{"formula": "ScCsSe2O8", "sg": "#164", "xc": "DFT-PBEsol", "remark": "without LO-TO splitting", "highest zone-center phonon [cm-1]": 960}
{"formula": "PtTi4Al5", "sg": "#83", "case": "-1.2% uniaxial strain along [001]", "xc": "SevenNet-l3i5 (machine-learned potential)", "remark": "doubtful: it relaxed to a cell whose proportions differ from the given one's by over 8%", "volume [Å³/atom]": 15.8}